Simulation summary

At the r²SCAN+rVV10 level, adsorbed CF4 on bare Al(111) (adsorbed as the whole molecule, 0.91 per square nanometre) shows a work function change on adsorption of -0.06 eV.